DFT results

1. amorphous In-Ga-Zn oxide (In:Ga:Zn = 10:1:1), In atom (bonded to 6 O; 3.79 Å from the defect) at two interstitial H from a split H2 (charge 0; as one H on metal and a hydroxyl; the metals nearest to either H are In at 1.9 Å, In at 2.0 Å, In at 2.5 Å, In at 2.6 Å and In at 2.7 Å): r2SCAN meta-GGA (remark: such values missed their lab check, which had only other elements; a learned potential made the glass) QCC C_Q for In-115 322 MHz, EFG asymmetry parameter η 0.26
2. amorphous In-Ga-Zn oxide (In:Ga:Zn = 5:1:6), In atom (with a share of the trapped electrons; neighbours O at 2.05, 2.18 and 2.21 Å; nearest metal In at 2.90 Å; 2.69 Å from the defect) at an O vacancy holding one H (charge -1; as H on metal; the missing O was bonded to 1 In and 2 Zn; nearest metals Zn at 1.9 Å, Zn at 2.0 Å, In at 2.4 Å, In at 2.7 Å and Zn at 2.8 Å): LAK on r2SCAN geometries (remark: such values missed their lab check, which had only other elements; a learned potential made the glass; metals trap two of the electrons, and in HSE06 such forms are almost never as stable as charge +1) QCC C_Q for In-115 -270 MHz, EFG asymmetry parameter η 0.87
3. amorphous In-Ga-Zn-O (In:Ga:Zn = 2:3:1), In atom (with a share of the trapped electrons; neighbours O at 2.16, 2.16, 2.26 and 2.54 Å; nearest metal Ga at 2.67 Å; 1.78 Å from the defect) at an O vacancy holding one H (charge -1; as H on metal; the missing O was bonded to 1 In and 2 Ga; nearest metals In at 1.8 Å, Ga at 1.8 Å, Ga at 2.4 Å, Zn at 2.8 Å and In at 2.9 Å): HSE06 on r2SCAN geometries (remark: such values missed their lab check, which had only other elements; a learned potential made the glass; metals trap two of the electrons, and in HSE06 such forms are almost never as stable as charge +1) QCC C_Q for In-115 -417 MHz, EFG asymmetry parameter η 0.35
4. a-InZnO (In:Zn = 1:3), In atom (bonded to 5 O; 3.26 Å from the defect) at an O vacancy (charge +2; the missing O was bonded to 1 In and 3 Zn; nearest metals Zn at 2.1 Å, Zn at 2.1 Å, In at 2.5 Å, Zn at 2.8 Å and In at 3.3 Å): LAK on r2SCAN geometries (remark: such values missed their lab check, which had only other elements; a learned potential made the glass) QCC C_Q for In-115 -87 MHz